DFT results

Task: estimate the PBEsol result for polar orthorhombic (Pca21) HfO2 with Lu on 6.25% of the cation sites and compensating vacancies on 1.56% of the O sites (clamped to the polar phase's (111) plane at 0% biaxial strain, in its own lowest orientation, one quasi-random Hf30Lu2O63 cell) (remark: not checked against measurements).
Answer: shortest pseudocubic lattice parameter 5.028 Å, bpc (apc ≤ bpc ≤ cpc) 5.073 Å and longest cell edge in the pseudocubic setting 5.232 Å

Q: What does r2SCAN+rVV10 give for Pbca-ZrO2 (antipolar orthorhombic polymorph) (polar-phase (011) in-plane lattice, ε∥ = +2%, this phase in its lowest-energy epitaxial orientation) (remark: not checked against measurements)?
A: The shortest pseudocubic lattice parameter is 5.035 Å, the bpc (apc ≤ bpc ≤ cpc) is 5.103 Å and the longest cell edge in the pseudocubic setting is 5.376 Å.

Q: What does PBEsol give for t-phase ZrO2 (P42/nmc) with 6.25% Ca (cation-site basis) and 3.12% compensating O vacancies (O-site basis) (Zr30Ca2O62 SQS supercell, one configuration, matched to the polar phase's (001) plane at 0% biaxial strain, own lowest-energy orientation) (remark: not checked against measurements; the tetragonal cell is distorted, and is tetragonal only on average)?
A: The shortest pseudocubic lattice parameter is 5.079 Å, the bpc (apc ≤ bpc ≤ cpc) is 5.123 Å and the longest cell edge in the pseudocubic setting is 5.206 Å.

Q: What does PBEsol give for t-phase HfO2 (P42/nmc) with 6.25% La (cation-site basis) and 1.56% compensating O vacancies (O-site basis) (Hf30La2O63 SQS supercell, one configuration, matched to the polar phase's (111) plane at +3% biaxial strain, own lowest-energy orientation) (remark: not checked against measurements; the tetragonal cell is distorted, and is tetragonal only on average)?
A: The shortest pseudocubic lattice parameter is 5.141 Å, the bpc (apc ≤ bpc ≤ cpc) is 5.150 Å and the longest cell edge in the pseudocubic setting is 5.229 Å.

Task: estimate the r2SCAN result for (Sr, W) co-doped monoclinic ZrO2 (P21/c) with 6.25% Sr and 6.25% W on the cation sites (cell and ions relaxed to zero stress, single Zr28Sr2W2O64 SQS cell) (remark: not checked against measurements).
Answer: shortest pseudocubic lattice parameter 5.177 Å, bpc (apc ≤ bpc ≤ cpc) 5.244 Å and longest cell edge in the pseudocubic setting 5.352 Å

Task: estimate the PBEsol result for lithium-doped Hf0.5Zr0.5O2, monoclinic P21/c polymorph, 6.25% cation-site substitution, 4.69% of O sites vacant as compensation (cell and ions relaxed to zero stress, single Hf15Zr15Li2O61 SQS cell) (remark: not checked against measurements).
Answer: shortest pseudocubic lattice parameter 5.123 Å, bpc (apc ≤ bpc ≤ cpc) 5.158 Å and longest cell edge in the pseudocubic setting 5.290 Å

Task: estimate the r2SCAN result for the polar o-phase of Hf0.5Zr0.5O2 (Pca2₁) (Hf16Zr16O64 SQS supercell, one configuration, matched to the polar phase's (101) plane at -3% biaxial strain, own lowest-energy orientation) (remark: not checked against measurements).
Answer: shortest pseudocubic lattice parameter 4.899 Å, bpc (apc ≤ bpc ≤ cpc) 5.073 Å and longest cell edge in the pseudocubic setting 5.266 Å

Task: estimate the HSE06 result for thulium-doped Hf0.5Zr0.5O2, monoclinic P21/c polymorph, 6.25% cation-site substitution, 1.56% of O sites vacant as compensation (cell and ions relaxed to zero stress, single Hf15Zr15Tm2O63 SQS cell) (remark: not checked against measurements).
Answer: shortest pseudocubic lattice parameter 5.167 Å, bpc (apc ≤ bpc ≤ cpc) 5.194 Å and longest cell edge in the pseudocubic setting 5.330 Å

Task: estimate the LDA result for (Sr, Nb) co-doped monoclinic Hf0.5Zr0.5O2 (P21/c) with 6.25% Sr and 12.5% Nb on the cation sites (cell and ions relaxed to zero stress, single Hf13Zr13Nb4Sr2O64 SQS cell) (remark: not checked against measurements).
Answer: shortest pseudocubic lattice parameter 5.083 Å, bpc (apc ≤ bpc ≤ cpc) 5.175 Å and longest cell edge in the pseudocubic setting 5.224 Å

Q: What does r2SCAN give for Sr:Hf0.5Zr0.5O2 in the antipolar Pbca phase, 6.25 cation% Sr, with compensating V_O on 3.12% of O sites (Hf15Zr15Sr2O62 SQS supercell, one configuration, matched to the polar phase's (111) plane at +2% biaxial strain, own lowest-energy orientation) (remark: not checked against measurements)?
A: The shortest pseudocubic lattice parameter is 5.078 Å, the bpc (apc ≤ bpc ≤ cpc) is 5.173 Å and the longest cell edge in the pseudocubic setting is 5.321 Å.

Task: estimate the LDA result for monoclinic (P21/c) Hf0.5Zr0.5O2 with Ti on 12.5% of the cation sites (clamped to the polar phase's (001) plane at -2% biaxial strain, in its own lowest orientation, one quasi-random Hf14Zr14Ti4O64 cell) (remark: not checked against measurements).
Answer: shortest pseudocubic lattice parameter 4.854 Å, bpc (apc ≤ bpc ≤ cpc) 5.068 Å and longest cell edge in the pseudocubic setting 5.270 Å

Q: What does LDA give for polar orthorhombic (Pca21) Hf0.5Zr0.5O2 with Be on 3.12% of the cation sites and compensating vacancies on 1.56% of the O sites (clamped to the polar phase's (001) plane at +2% biaxial strain, in its own lowest orientation, one quasi-random Zr16Hf15BeO63 cell) (remark: not checked against measurements)?
A: The shortest pseudocubic lattice parameter is 4.935 Å, the bpc (apc ≤ bpc ≤ cpc) is 5.095 Å and the longest cell edge in the pseudocubic setting is 5.294 Å.

Q: What does LDA give for the tetragonal P42/nmc phase of HfO2 with Mg on 3.12% of the cation sublattice, 1.56% of O sites vacant for charge compensation and a further 1.56% vacant without compensation (cell and ions relaxed to zero stress, single Hf31MgO62 SQS cell) (remark: not checked against measurements; the tetragonal cell is distorted, and is tetragonal only on average)?
A: The shortest pseudocubic lattice parameter is 5.000 Å, the bpc (apc ≤ bpc ≤ cpc) is 5.000 Å and the longest cell edge in the pseudocubic setting is 5.089 Å.

Q: What does r2SCAN give for antipolar orthorhombic (Pbca) ZrO2 co-doped with 6.25 cat.% Al and 3.12 cat.% W (cell and ions relaxed to zero stress, single Zr29Al2WO64 SQS cell) (remark: not checked against measurements)?
A: The shortest pseudocubic lattice parameter is 5.014 Å, the bpc (apc ≤ bpc ≤ cpc) is 5.079 Å and the longest cell edge in the pseudocubic setting is 5.237 Å.

Q: What does HSE06 give for monoclinic (P21/c) Hf0.5Zr0.5O2 with Al on 6.25% of the cation sites and H on 3.12% of the anion sites (stress-free, one quasi-random Hf15Zr15Al2O62H2 cell) (remark: not checked against measurements)?
A: The shortest pseudocubic lattice parameter is 5.138 Å, the bpc (apc ≤ bpc ≤ cpc) is 5.149 Å and the longest cell edge in the pseudocubic setting is 5.293 Å.

Task: estimate the r2SCAN+rVV10 result for t-phase Hf0.5Zr0.5O2 (P42/nmc) with 6.25% Ba (cation-site basis) and 3.12% compensating O vacancies (O-site basis) (Hf15Zr15Ba2O62 SQS supercell, one configuration, matched to the polar phase's (111) plane at 0% biaxial strain, own lowest-energy orientation) (remark: not checked against measurements; the tetragonal cell is distorted, and is tetragonal only on average).
Answer: shortest pseudocubic lattice parameter 5.103 Å, bpc (apc ≤ bpc ≤ cpc) 5.171 Å and longest cell edge in the pseudocubic setting 5.197 Å

Q: What does r2SCAN+rVV10 give for P21/c Hf0.75Zr0.25O2 with 6.25% of the cations replaced by Si (cell and ions relaxed to zero stress, single Hf23Zr7Si2O64 SQS cell) (remark: not checked against measurements)?
A: The shortest pseudocubic lattice parameter is 5.100 Å, the bpc (apc ≤ bpc ≤ cpc) is 5.114 Å and the longest cell edge in the pseudocubic setting is 5.337 Å.

Q: What does LDA give for antipolar o-HfO2 (Pbca) doped with 6.25 cat.% Gd and with F on 3.12% of the anion sites (cell and ions relaxed to zero stress, single Hf30Gd2O62F2 SQS cell) (remark: not checked against measurements)?
A: The shortest pseudocubic lattice parameter is 4.973 Å, the bpc (apc ≤ bpc ≤ cpc) is 5.031 Å and the longest cell edge in the pseudocubic setting is 5.197 Å.

Task: estimate the r2SCAN+rVV10 result for tetragonal (P42/nmc) ZrO2:Sc,H with Sc at a cation-site fraction of 3.12% and H at an anion-site fraction of 1.56% (cell and ions relaxed to zero stress, single Zr31ScO63H SQS cell) (remark: not checked against measurements).
Answer: shortest pseudocubic lattice parameter 5.079 Å, bpc (apc ≤ bpc ≤ cpc) 5.079 Å and longest cell edge in the pseudocubic setting 5.194 Å